Simulation summary

Crystal  Symmetry  Case  Theory  Remark  Result
diamond cubic silicon  Fd3̄m, cubic  complex of a substitutional Ga dopant and a substitutional S dopant, total magnetic moment 0 μB for q = +1 and 1 μB for q = 0  HISS  such values missed their lab check  structural relaxation energy of the q = +1 state from the atomic positions of the q = 0 state 0.04 eV; S_HR in charge state +1, from the geometry of charge state 0 2.0; effective phonon frequency ħΩ for charge state +1 in the +1/0 configuration coordinate diagram 22 meV; structural relaxation energy of the q = 0 state from the atomic positions of the q = +1 state 0.04 eV; S_HR in charge state 0, from the geometry of charge state +1 1.8; effective phonon frequency ħΩ for charge state 0 in the +1/0 configuration coordinate diagram 21 meV
wurtzite GaN  P63mc  Ca on Ga's site next to Cd on Ga's site, net spin 1 μB at charge -1 and 0 μB at charge -2, in a metastable form at charge -2  HSE06  the pair isn't bound at some charges; such values missed their lab check  structural relaxation energy of the q = -1 state from the atomic positions of the q = -2 state 0.49 eV; S_HR in charge state -1, from the geometry of charge state -2 14; effective phonon frequency ħΩ for charge state -1 in the -1/-2 configuration coordinate diagram 28 meV; structural relaxation energy of the q = -2 state from the atomic positions of the q = -1 state 0.56 eV; S_HR in charge state -2, from the geometry of charge state -1 16; effective phonon frequency ħΩ for charge state -2 in the -1/-2 configuration coordinate diagram 30 meV
monoclinic zirconium oxide  P2₁/c, monoclinic  Sr-for-Zr substitution, total magnetization (μB): 2 for q = +2, 1 for q = +1, metastable minimum for q = +1  r2SCAN  the same atoms are lower as another defect; one charge would lose its carrier to a band; from an extrapolated curve; such values missed their lab check  structural relaxation energy of the q = +2 state from the atomic positions of the q = +1 state 0.38 eV; S_HR in charge state +2, from the geometry of charge state +1 8.5
β-silicon nitride  -  complex of a B-for-Si substitution and a C-for-N substitution, N site with Si coordination number 3 and average bond distance 1.73 Å, supercell moment 1 μB for charge +1, 0 μB for charge 0  r2SCAN  from an extrapolated curve; such values missed their lab check  structural relaxation energy of the q = +1 state from the atomic positions of the q = 0 state 1.75 eV; S_HR in charge state +1, from the geometry of charge state 0 32
monoclinic hafnium dioxide  -  complex of an In-for-Hf substitution and H in an interstitial position, total magnetic moment 0 μB for q = 0 and 1 μB for q = -1  HSE06  one charge is never the lowest (negative U); from an extrapolated curve; such values missed their lab check  structural relaxation energy of the q = -1 state from the atomic positions of the q = 0 state 0.92 eV; S_HR in charge state -1, from the geometry of charge state 0 25
quartz (silicon dioxide)  P3₂21, trigonal  complex of an As-for-Si substitution and a Zr-for-Si substitution, total magnetic moment 0 μB for q = +1 and 1 μB for q = 0  HISS  one charge is never the lowest (negative U); such values missed their lab check  structural relaxation energy of the q = +1 state from the atomic positions of the q = 0 state 3.37 eV; structural relaxation energy of the q = 0 state from the atomic positions of the q = +1 state 2.95 eV
HZO (HfZrO₄)  Pc, monoclinic  Al-for-Zr substitution, total magnetic moment 1 μB for q = 0 and 0 μB for q = -1  HISS  the same atoms are lower as another defect; such values missed their lab check  structural relaxation energy of the q = 0 state from the atomic positions of the q = -1 state 1.57 eV; S_HR in charge state 0, from the geometry of charge state -1 45; effective phonon frequency ħΩ for charge state 0 in the 0/-1 configuration coordinate diagram 31 meV; structural relaxation energy of the q = -1 state from the atomic positions of the q = 0 state 1.63 eV; S_HR in charge state -1, from the geometry of charge state 0 43; effective phonon frequency ħΩ for charge state -1 in the 0/-1 configuration coordinate diagram 34 meV
wurtzite aluminum nitride  -  P-for-Al substitution, total magnetic moment 1 μB for q = -1 and 0 μB for q = -2  HSE06  one charge is never the lowest (negative U); such values missed their lab check  structural relaxation energy of the q = -1 state from the atomic positions of the q = -2 state 0.90 eV; S_HR in charge state -1, from the geometry of charge state -2 15; effective phonon frequency ħΩ for charge state -1 in the -1/-2 configuration coordinate diagram 51 meV; structural relaxation energy of the q = -2 state from the atomic positions of the q = -1 state 0.97 eV; S_HR in charge state -2, from the geometry of charge state -1 17; effective phonon frequency ħΩ for charge state -2 in the -1/-2 configuration coordinate diagram 52 meV
θ-Al2O3  C2/m  Mg on Al's site, on the Al site with 6 O neighbours at a mean 1.93 Å, net spin 2 μB at charge +1 and 1 μB at charge 0  DD-r²SCAN  from an extrapolated curve; such values missed their lab check  structural relaxation energy of the q = +1 state from the atomic positions of the q = 0 state 1.48 eV; S_HR in charge state +1, from the geometry of charge state 0 24
4H-silicon carbide  -  complex of a P-for-C substitution and a C vacancy defect, both defect sites at hexagonal (h) C positions, net magnetization 1 μB in charge state 0 and 0 μB in charge state -1  r2SCAN  one charge is never the lowest (negative U); such values missed their lab check  structural relaxation energy of the q = 0 state from the atomic positions of the q = -1 state 0.55 eV; S_HR in charge state 0, from the geometry of charge state -1 17; effective phonon frequency ħΩ for charge state 0 in the 0/-1 configuration coordinate diagram 28 meV; structural relaxation energy of the q = -1 state from the atomic positions of the q = 0 state 0.68 eV; S_HR in charge state -1, from the geometry of charge state 0 18; effective phonon frequency ħΩ for charge state -1 in the 0/-1 configuration coordinate diagram 34 meV
bixbyite indium sesquioxide  Ia3̄, cubic  N-for-O substitution, total magnetic moment 0 μB for q = +1 and 1 μB for q = 0  DD-r²SCAN  one charge is never the lowest (negative U); a lower electronic state was found; from an extrapolated curve; such values missed their lab check  structural relaxation energy of the q = 0 state from the atomic positions of the q = +1 state 4.10 eV
hafnon (hafnium orthosilicate)  -  La-for-Hf substitution, total magnetic moment 1 μB for q = 0 and 0 μB for q = -1  DD-r²SCAN  such values missed their lab check  structural relaxation energy of the q = 0 state from the atomic positions of the q = -1 state 0.95 eV; S_HR in charge state 0, from the geometry of charge state -1 26; effective phonon frequency ħΩ for charge state 0 in the 0/-1 configuration coordinate diagram 28 meV; structural relaxation energy of the q = -1 state from the atomic positions of the q = 0 state 1.79 eV; S_HR in charge state -1, from the geometry of charge state 0 51; effective phonon frequency ħΩ for charge state -1 in the 0/-1 configuration coordinate diagram 31 meV
β-gallia  C2/m, monoclinic  complex of a S-for-O substitution and an O vacancy defect, O sites: CN = 3 to Ga, d_avg = 1.91 Å, and CN = 3 to Ga, d_avg = 1.91 Å, M = 1 μB (q = +1), 0 μB (q = 0), metastable at q = 0  DD-r²SCAN  one charge is never the lowest (negative U); such values missed their lab check  structural relaxation energy of the q = +1 state from the atomic positions of the q = 0 state 1.87 eV; structural relaxation energy of the q = 0 state from the atomic positions of the q = +1 state 1.34 eV
rutile titania  P4₂/mnm, tetragonal  Tc-for-Ti substitution, total magnetic moment 2 μB for q = -1 and 3 μB for q = -2  HISS  a lower electronic state was found; depends on the cell's size; such values missed their lab check  structural relaxation energy of the q = -1 state from the atomic positions of the q = -2 state 1.10 eV; S_HR in charge state -1, from the geometry of charge state -2 16; effective phonon frequency ħΩ for charge state -1 in the -1/-2 configuration coordinate diagram 65 meV; effective phonon frequency ħΩ for charge state -2 in the -1/-2 configuration coordinate diagram 61 meV
wurtzite ZnO  P63mc  interstitial O, net spin 1 μB at charge +1 and 0 μB at charge 0  HSE06  from an extrapolated curve; such values missed their lab check  structural relaxation energy of the q = +1 state from the atomic positions of the q = 0 state 1.02 eV; S_HR in charge state +1, from the geometry of charge state 0 31
C  Fd-3m  Au on C's site, net spin 2 μB at charge +1 and 3 μB at charge 0  HSE06  the spin is unsure; such values missed their lab check  structural relaxation energy of the q = +1 state from the atomic positions of the q = 0 state 0.17 eV; S_HR in charge state +1, from the geometry of charge state 0 5.1; effective phonon frequency ħΩ for charge state +1 in the +1/0 configuration coordinate diagram 34 meV; structural relaxation energy of the q = 0 state from the atomic positions of the q = +1 state 0.16 eV; S_HR in charge state 0, from the geometry of charge state +1 4.9; effective phonon frequency ħΩ for charge state 0 in the +1/0 configuration coordinate diagram 33 meV
sinoite (disilicon dinitride oxide)  -  Ni-for-Si substitution, total magnetic moment 3 μB for q = -1 and 2 μB for q = -2  DD-r²SCAN  such values missed their lab check  structural relaxation energy of the q = -1 state from the atomic positions of the q = -2 state 0.97 eV; S_HR in charge state -1, from the geometry of charge state -2 18; effective phonon frequency ħΩ for charge state -1 in the -1/-2 configuration coordinate diagram 45 meV; structural relaxation energy of the q = -2 state from the atomic positions of the q = -1 state 0.95 eV; S_HR in charge state -2, from the geometry of charge state -1 18; effective phonon frequency ħΩ for charge state -2 in the -1/-2 configuration coordinate diagram 44 meV
monoclinic IGZO (InGaZnO₄)  P2/m, monoclinic  complex of an In vacancy defect and H in an interstitial position, with an ordered cation distribution, In sublattice site surrounded by 6 O at 2.19 Å on average, net spin moment 2 μB when the charge is +2 and 1 μB when it is +1  r2SCAN  the same atoms are lower as another defect; one charge would lose its carrier to a band; from an extrapolated curve; such values missed their lab check  structural relaxation energy of the q = +2 state from the atomic positions of the q = +1 state 0.83 eV
zinc-blende GaAs  F-43m  Pd on Ga's site, net spin 2 μB at charge +1 and 3 μB at charge 0  HSE06  the spin is unsure; such values missed their lab check  structural relaxation energy of the q = +1 state from the atomic positions of the q = 0 state 0.07 eV; S_HR in charge state +1, from the geometry of charge state 0 4.9; effective phonon frequency ħΩ for charge state +1 in the +1/0 configuration coordinate diagram 12 meV; structural relaxation energy of the q = 0 state from the atomic positions of the q = +1 state 0.08 eV; S_HR in charge state 0, from the geometry of charge state +1 5.5; effective phonon frequency ħΩ for charge state 0 in the +1/0 configuration coordinate diagram 14 meV
zinc-blende ZnSe  F-43m  As on Se's site, net spin 0 μB at charge +1 and 1 μB at charge 0  r2SCAN  one charge would lose its carrier to a band; from an extrapolated curve; such values missed their lab check  structural relaxation energy of the q = +1 state from the atomic positions of the q = 0 state 0.29 eV
wurtzite beryllia  P6₃mc, hexagonal  O vacancy defect, total magnetization (μB): 1 for q = -3, 0 for q = -4, metastable minimum for q = -3  r2SCAN  one charge is never the lowest (negative U); the same atoms are lower as another defect; an unsure charge correction; such values missed their lab check  structural relaxation energy of the q = -3 state from the atomic positions of the q = -4 state 1.90 eV; structural relaxation energy of the q = -4 state from the atomic positions of the q = -3 state 1.37 eV
luzonite Ga₃AlAs₄  P4̄3m, cubic  Rh-for-Ga substitution, alloy with an ordered atomic arrangement  HSE06  unreliable, as a larger cell changes the relaxation energy greatly  reorganisation energy λ for electron capture by a centre of charge 0 0.20 eV; average phonon energy for electron capture in charge state 0 25 meV
diamond-cubic Ge  Fd-3m  N on Ge's site next to interstitial O, net spin 1 μB at charge 0 and 0 μB at charge -1  HISS  such values missed their lab check  structural relaxation energy of the q = 0 state from the atomic positions of the q = -1 state 0.39 eV; S_HR in charge state 0, from the geometry of charge state -1 26; effective phonon frequency ħΩ for charge state 0 in the 0/-1 configuration coordinate diagram 15 meV; structural relaxation energy of the q = -1 state from the atomic positions of the q = 0 state 0.36 eV; S_HR in charge state -1, from the geometry of charge state 0 23; effective phonon frequency ħΩ for charge state -1 in the 0/-1 configuration coordinate diagram 15 meV
h-boron nitride  P6₃/mmc, hexagonal  B vacancy defect, total magnetic moment 2 μB for q = -1 and 1 μB for q = -2  r2SCAN  such values missed their lab check  structural relaxation energy of the q = -1 state from the atomic positions of the q = -2 state 1.33 eV; structural relaxation energy of the q = -2 state from the atomic positions of the q = -1 state 0.77 eV
cubic scandium(III) oxide  -  N-for-O substitution, total magnetic moment 1 μB for q = 0 and 0 μB for q = -1  DD-r²SCAN  such values missed their lab check  structural relaxation energy of the q = 0 state from the atomic positions of the q = -1 state 1.18 eV; S_HR in charge state 0, from the geometry of charge state -1 21; effective phonon frequency ħΩ for charge state 0 in the 0/-1 configuration coordinate diagram 51 meV; structural relaxation energy of the q = -1 state from the atomic positions of the q = 0 state 1.23 eV; S_HR in charge state -1, from the geometry of charge state 0 20; effective phonon frequency ħΩ for charge state -1 in the 0/-1 configuration coordinate diagram 55 meV
cubic yttrium(III) oxide  -  Cu-for-Y substitution, Y site with O coordination number 6 and average bond distance 2.28 Å, supercell moment 1 μB for charge -1, 0 μB for charge -2  DD-r²SCAN  it has rearranged away from the named sites; such values missed their lab check  structural relaxation energy of the q = -1 state from the atomic positions of the q = -2 state 1.69 eV; S_HR in charge state -1, from the geometry of charge state -2 57; effective phonon frequency ħΩ for charge state -1 in the -1/-2 configuration coordinate diagram 26 meV; structural relaxation energy of the q = -2 state from the atomic positions of the q = -1 state 1.65 eV; S_HR in charge state -2, from the geometry of charge state -1 63; effective phonon frequency ħΩ for charge state -2 in the -1/-2 configuration coordinate diagram 23 meV
zinc-blende InP  F-43m  interstitial P, net spin 0 μB at charge +1 and 1 μB at charge 0  HISS  a lower electronic state was found; from an extrapolated curve; such values missed their lab check  structural relaxation energy of the q = 0 state from the atomic positions of the q = +1 state 1.17 eV
alpha-quartz GeO2  P3121  S on O's site, net spin 0 μB at charge +2 and 1 μB at charge +1, in a metastable form at charge +2  HSE06  the same atoms are lower as another defect; a lower electronic state was found; such values missed their lab check  structural relaxation energy of the q = +2 state from the atomic positions of the q = +1 state 2.42 eV; structural relaxation energy of the q = +1 state from the atomic positions of the q = +2 state 3.09 eV